{"compound": "Ti5AgZn6", "space_group": "Immm, No. 71", "method": "r²SCAN", "3d-projected electron count per Ti site in the occupied bands": 3.2, "band center ε_3d − E_F of occupied Ti states [eV]": -1.39, "4d-projected electron count per Ag site in the occupied bands": 9.8, "band center ε_4d − E_F of occupied Ag states [eV]": -5.28, "3d-projected electron count per Zn site in the occupied bands": 9.9, "band center ε_3d − E_F of occupied Zn states [eV]": -7.30}
{"compound": "Na2MnI2Br2", "space_group": "Cmmm", "method": "r²SCAN+U+rVV10 shifted to the HSE06 gap", "n(0)": 1.89, "optical dielectric constant": 3.56, "real part of the complex refractive index at 589 nm": 1.94, "optical anisotropy Δn in the long-wavelength limit": 0.045, "refractive-index anisotropy at 589 nm": 0.056, "Abbe coefficient": 25}
{"compound": "NaLuBeSe3", "space_group": "Cmcm, No. 63", "method": "r²SCAN", "hole effective mass along the a axis [m₀]": 0.23, "hole effective mass along the b axis [m₀]": 3.8, "c-axis hole mass m_h,c [m₀]": 18}
{"compound": "TlGeF5", "space_group": "C2/c, No. 15", "method": "r²SCAN", "m_h* (2° from c) [m₀]": 1.5, "m_h at 2° to the (100) plane normal [m₀]": 17, "hole effective mass along the b axis [m₀]": 30}
{"compound": "BaSrRu2Si2", "space_group": "P4mm, No. 99", "method": "HSE", "theoretical bandgap [eV]": 0.00}
{"compound": "Ba2Pt4Zn3In", "space_group": "P-4m2, No. 115", "method": "r²SCAN", "width of the hyperbolic frequency range [eV]": 0.00, "⟨ε_2^inter⟩ (800–2500 nm)": 33}
{"compound": "Ca2Pt3Si", "space_group": "P63/mmc", "method": "r²SCAN", "Re(ε) at 633 nm": -2.7, "ε_2 at 633 nm": 15}
{"compound": "Cs2BaNpF8", "space_group": "I-4m2, No. 119", "method": "r²SCAN+U", "spin splitting between the valence band edges [eV]": 1.81, "onset of opposite-spin states above the bottom of the conduction band [eV]": 1.01}